Relaxed structures from a DFT study of Mo(CH2CHCHCH2)2(CH2CHCHCH) adsorbed on Mo(110)

They can include metastable forms and reference structures, such as a clean host or a free molecule. Learned potentials proposed many of the starting structures, and made any amorphous part.

A slab (C12H17Mo101), relaxed in rev-vdW-DF2 with the first 50 atoms held:
130
Lattice="13.6343 0 0 -4.5448 12.8545 0 0 0 25" pbc="T T F"
Mo 0 0 6
Mo 2.727 0 6
Mo 5.454 0 6
Mo 8.181 0 6
Mo 10.907 0 6
Mo -0.909 2.571 6
Mo 1.818 2.571 6
Mo 4.545 2.571 6
Mo 7.272 2.571 6
Mo 9.998 2.571 6
Mo -1.818 5.142 6
Mo 0.909 5.142 6
Mo 3.636 5.142 6
Mo 6.363 5.142 6
Mo 9.089 5.142 6
Mo -2.727 7.713 6
Mo 0 7.713 6
Mo 2.727 7.713 6
Mo 5.454 7.713 6
Mo 8.181 7.713 6
Mo -3.636 10.284 6
Mo -0.909 10.284 6
Mo 1.818 10.284 6
Mo 4.545 10.284 6
Mo 7.272 10.284 6
Mo 0.909 1.286 8.226
Mo 3.636 1.286 8.226
Mo 6.363 1.286 8.226
Mo 9.089 1.286 8.226
Mo 11.816 1.286 8.226
Mo 0 3.856 8.226
Mo 2.727 3.856 8.226
Mo 5.454 3.856 8.226
Mo 8.181 3.856 8.226
Mo 10.907 3.856 8.226
Mo -0.909 6.427 8.226
Mo 1.818 6.427 8.226
Mo 4.545 6.427 8.226
Mo 7.272 6.427 8.226
Mo 9.999 6.427 8.226
Mo -1.818 8.998 8.226
Mo 0.909 8.998 8.226
Mo 3.636 8.998 8.226
Mo 6.363 8.998 8.226
Mo 9.089 8.998 8.226
Mo -2.727 11.569 8.226
Mo 0 11.569 8.226
Mo 2.727 11.569 8.226
Mo 5.454 11.569 8.226
Mo 8.181 11.569 8.226
Mo 4.531 2.566 10.445
Mo 9.991 2.576 10.443
Mo 12.717 2.573 10.446
Mo 6.374 5.175 10.429
Mo 5.468 7.726 10.425
Mo 10.899 7.701 10.448
Mo -0.919 10.277 10.448
Mo 7.278 10.281 10.446
Mo 5.439 0.022 10.467
Mo 10.891 0 10.464
Mo 1.825 2.545 10.453
Mo 7.262 2.58 10.479
Mo -1.82 5.148 10.453
Mo 3.642 5.137 10.467
Mo 9.095 5.143 10.456
Mo 0.918 5.152 10.454
Mo 0.001 7.728 10.458
Mo 2.746 7.71 10.471
Mo 8.193 7.719 10.472
Mo 1.803 10.289 10.461
Mo 4.54 10.283 10.465
Mo 9.994 10.27 10.464
Mo -1.814 12.824 10.451
Mo 3.607 12.846 10.451
Mo 9.085 12.849 10.452
Mo 0.855 1.318 12.568
Mo 11.808 1.284 12.592
Mo -0.038 3.853 12.584
Mo 5.457 3.912 12.648
Mo 8.21 3.855 12.603
Mo 10.907 3.85 12.577
Mo -0.901 6.41 12.586
Mo 1.749 6.433 12.642
Mo 7.302 6.42 12.572
Mo 10.008 6.439 12.598
Mo -1.797 9.024 12.624
Mo 0.963 8.981 12.606
Mo 3.65 8.987 12.585
Mo 6.358 9.003 12.583
Mo 9.095 9.015 12.595
Mo 5.517 11.523 12.602
Mo -2.797 11.639 12.609
Mo 2.753 11.607 12.624
Mo 8.171 11.578 12.616
Mo 9.071 1.242 12.686
Mo 3.59 1.254 12.736
Mo 2.62 3.875 12.707
Mo 4.582 6.425 12.679
Mo 0.005 11.528 12.676
Mo 6.337 1.34 12.751
C -0.352 9.911 14.364
C 4.257 12.447 14.388
C -1.33 12.218 14.499
Mo 4.513 2.796 14.561
C 5.17 5.055 14.585
C 2.711 5.401 14.595
H -1.367 9.433 14.625
H -2.365 11.733 14.619
C 7.886 1.926 14.651
H 3.269 11.959 14.681
C 8.982 0.984 14.829
C 4.06 5.94 14.825
H 0.44 9.268 14.826
C -0.251 11.306 14.822
H 5.077 11.788 14.782
H 8.15 2.978 14.904
H 1.866 6.083 14.875
C 3.236 0.777 14.998
C 6.474 1.588 14.988
C 2.567 3.979 14.969
H 6.099 5.341 15.105
H 1.56 3.612 15.207
H 2.242 1.103 15.339
H 9.847 1.252 15.44
H 6.361 0.606 15.473
H 4.164 6.813 15.48
H 0.522 11.592 15.543
H 6.121 2.374 15.744
H 3.945 0.853 15.852
H 3.23 3.734 15.868
